Calculated properties

| crystal | system | theory | remark | E_TS − E(gas-phase reactant) [eV] |
|---|---|---|---|---|
| reaction Ru(EtCp)(dmpd)* → Ru(cyclo[C(CH2CH3)CCHCHCH])(dmpd)* + H* on Ru(10-15) precovered with 5.9 NH per nm² | 1.69 nm² cell, dmpd: 2,4-dimethylpentadienyl | RPBE//rev-vdW-DF2 | the layer rearranges into a higher form than its reference, and a lower one may exist; the search may have missed a lower arrangement of the layer | 2.45 |
| scission of surface-bound Mo(PF3)6 into surface-bound Mo(PF3)5 and PF3 on Mo(110) predosed with I to 3.4 atoms/nm² | supercell area of 1.75 nm² | RPBE//rev-vdW-DF2 | the barrier may be too high, as the path starts above the reactants' lowest state; only an estimate, as no saddle converged | 2.05 |
| the reaction HI* → H* + I* on Rh(111) precovered with 1.9 (Cp) per nm² | 1.57 nm² cell | optB88-vdW//rev-vdW-DF2 | the same calculation in rev-vdW-DF2 missed its lab check on clean surfaces' barriers; any barrier to entering the layer is left out; the saddle is mainly another motion than the bond's breaking | -0.60 |